DFT results

We ran optB88-vdW//r2SCAN+rVV10 on the reaction [C4H9S]* + HfCp2Cl2 → Cl* + [C4H9S]Hf(C5H5)2Cl (HfCp2Cl2 = dichlorobis(cyclopentadienyl)hafnium) at a full inhibitor layer of butanethiol (bound by BuSH + OH* → C4H9S* + H2O; 3.3 per nm²), less one molecule per cell, on amorphous HfO2 with 6.7 OH per nm² (1.19 nm² cell) (remark: not checked against measurements; from a constrained structure, not a true saddle; one patch of a glass that a learned potential made; the constraint may raise the top; the products lie above the transition state) and found that its transition-state energy (relative to the separated reactants) is -0.05 eV.

We ran RPBE on rescaled r2SCAN geometries on a free-standing 0.43 nm thick (001) film of TiSi2 (Fddd) (with a the shortest axis and c the longest, 2 atomic layers) (remark: not checked against measurements) and found that its excess energy over the bulk crystal (0 K) is 0.692 eV/atom and its excess energy per nominal surface area (0 K) is 1.66 J/m².

When the initial uptake of (1-ethyl-1,4-cyclohexadiene)(ethylbenzene)ruthenium after the inhibitor 3-hexyne (100 Pa; a full layer wherever it stays) on bare TiN(100) versus amorphous SiO2 with 4.1 OH per nm² (precursor at 10 Pa) is calculated with transition-state theory on optB88-vdW//r2SCAN+rVV10 (no better than guessing on published processes) (remark: r2SCAN+rVV10 missed its lab check on sticking probabilities; first steps on ideal surfaces, not a film's selectivity; one patch of a glass that a learned potential made; the limits are for a further step that takes 1 s or no time; the reference surface relaxed to a lower form; the slab has a lower form; this approach missed its lab check on selectivity; uptake on SiO2 is rough; uptake on TiN(100) may be too low), the lower limit of log10 of the uptake rate on TiN(100) over that on SiO2 (250 °C) is -36.6, the lower limit of log10 of the uptake rate on TiN(100) over that on SiO2 (350 °C) is -31.5, the upper limit of log10 of the uptake rate on TiN(100) over that on SiO2 (250 °C) is -32.0 and the upper limit of log10 of the uptake rate on TiN(100) over that on SiO2 (350 °C) is -25.7.

When Cl substituting for Ni at the coincidence interface of Pnma NiSi(010) with Ta-terminated WC-type TaN(0001) (one solute atom per 1.42 nm², matched at 5:19 surface cells, rotated by 7.4°, TaN strained by 3.5% and -3%) is calculated with r2SCAN (remark: not checked against measurements; an idealized interface, with no sites tried inside the TaN; the host has moments that may be an artifact; the conductor would break within itself first), the free-surface segregation energy from a substitutional site in bulk NiSi (negative if bound) (solute on the TaN fracture surface) is -7.72 eV.

We ran r2SCAN-D4//ωB97X-D3(BJ) on the unimolecular decomposition of ClO2F(g) to ClO2(g) and F(g) (remark: not checked against measurements) and found that its bond dissociation energy at 0 K is 2.22 eV.

When a Ga atom (neighbours O at 1.81, 1.85, 1.86 and 1.87 Å; nearest metal Zn at 2.99 Å; 2.36 Å from the defect) at interstitial H (charge +1; as a hydroxyl; nearest metals Ga at 2.4 Å, Zn at 2.4 Å, In at 3.1 Å, Ga at 3.3 Å and Ga at 3.3 Å) in low-density a-InGaZnO4 model with ρ = 5.24 g·cm⁻³ is calculated with HSE06 on r2SCAN geometries (remark: such values missed their lab check; a learned potential made the glass), the quadrupole coupling C_Q of ⁷¹Ga is -15.0 MHz and the field-gradient asymmetry η is 0.77.

We ran ωB97M-V//ωB97X-D3(BJ) on the gas-phase dissociation Si2H4⁺ → SiH2⁺ + SiH2 (parent molecule: disilene) (remark: not checked against measurements) and found that its dissociation energy at 0 K is 3.55 eV.

When the gas-phase dissociation GeMe3(SiCl3) → GeMe3 + SiCl3 is calculated with B2GP-PLYP-D3(BJ)//ωB97X-D3(BJ) (remark: not checked against measurements), the bond dissociation energy at 0 K is 3.40 eV.

When the Cu_Ga defect in beta-gallium sesquioxide (No. 12) (in its lowest form at each charge) is calculated with HSE06 (remark: not checked against measurements), the transition level above valence band (0/-1) is 2.06 eV, the pressure coefficient of the transition level's height above the valence band (0/-1) is 25 meV/GPa and the pressure coefficient of the transition level's depth below the conduction band (0/-1) is 21 meV/GPa.

When t-phase (P42/nmc) HfO2 containing 6.25 at.% Al on a cation basis and compensating V_O on 1.56% of the O sites, with Al successively filling adjacent cation planes parallel to (001) of the polar phase (stress-free, Hf30Al2O63 cell) is calculated with HSE06 on r2SCAN+rVV10 geometries (remark: not checked against measurements; the tetragonal cell is distorted, and is tetragonal only on average), the highest filled level relative to the polar Pca21 phase's (aligned at the anions) is -0.03 eV and the lowest empty level relative to the polar Pca21 phase's (aligned at the anions) is 0.08 eV.

We ran HSE06 on the V_Si–V_N center in disilicon dinitride oxide (No. 36) (charge +1, spin 1, about C1 symmetry, nucleus: N with 1 N at 1.40 Å and 2 Si at 1.87 to 1.93 Å, 3.67 Å from the atom with the most spin) and found that its principal ¹⁴N hyperfine value (smallest in size) is -0.90 MHz, its principal ¹⁴N hyperfine value (middle in size) is -1.27 MHz, its principal ¹⁴N hyperfine value (largest in size) is 31.8 MHz and its core-polarization part of the isotropic ¹⁴N hyperfine coupling is -10.8 MHz.

When the reaction Ru(acac)2(CO)2 → Ru(acac)2(CO)* + CO (Ru(acac)2(CO)2 = bis(acetylacetonato)dicarbonylruthenium) on amorphous MoO3, OH coverage 4.1 nm⁻² (native MoOx model) (1.46 nm² cell, gas at 10 Pa) is calculated with transition-state theory on rev-vdW-DF2//r2SCAN+rVV10 (remark: this method missed its lab check on sticking probabilities; an upper limit; from a constrained structure, not a true saddle; its electronic state is in doubt; one patch of a glass that a learned potential made; with estimated vibrations), the log10 of the net rate per site in s⁻¹, ignoring competing reactions (150 °C) is -15.8, the log10 of the net rate per site in s⁻¹, ignoring competing reactions (250 °C) is -13.7, the log10 of the net rate per site in s⁻¹, ignoring competing reactions (350 °C) is -12.2 and the log10 of the net rate per site in s⁻¹, ignoring competing reactions (450 °C) is -11.1.

When the Cr_Si defect in 4H-carborundum (No. 186) (4H polytype, charge +1, spin 1/2, on the hexagonal site of Si, about C1 symmetry, nucleus: Si with 4 C at 1.88 to 1.90 Å, 3.1 Å from the atom with the most spin, mean of 2 alike) is calculated with HSE06, the net spin on the atom (in its Voronoi cell) is 0.010 electrons, the net s spin on the atom (in its PAW sphere) is 0.003 electrons, the net p spin on the atom (in its PAW sphere) is 0.006 electrons and the net d spin on the atom (in its PAW sphere) is -0.001 electrons.

When aniline adsorbed on hydroxylated α-cristobalite SiO2(101) (4.9 single silanols/nm²) (1.63 nm² cell) is calculated with r2SCAN+rVV10, the shortest distance from the molecule's N to the surface's H is 1.89 Å, the shortest distance from the molecule's H to the surface's O is 2.09 Å and the net Bader charge of the adsorbed molecule is 0.07 e.

We ran B3LYP-D4/C-PCM with no outer waters on [Si(C4H5O6)(OH)3] dissolved in water (tetrahedral, singlet, ligand bound by 1 alcohol O, protonated at alcohol O and carboxyl O ×2; ligand, in any protonation state: L-tartrate) and found that its O-H bond length of the most positive H is 0.977 Å, its zero-point energy is 387.1 kJ/mol and its coordination number of Si is 4.

When a Si dangling bond (backed by three Si, a centre of the Pb family) near the interface of SiO2 on Si0.75Ge0.25(110) strained to Si (0.9 Å into the Si0.75Ge0.25 from interface 1, total charge 0, reaction: Si• + H2 → Si-H + H) is calculated with HISS + transition-state theory with a kT/h prefactor (remark: one path at one site in one model; the released atom ends up bonded, not free; the products have a lower arrangement; the same calculation in HSE06 missed its lab check), the log10 of the zero-point-corrected reverse rate per second (at 125 °C) is 3.3 and the log10 of the zero-point-corrected reverse rate per second (at 400 °C) is 7.5.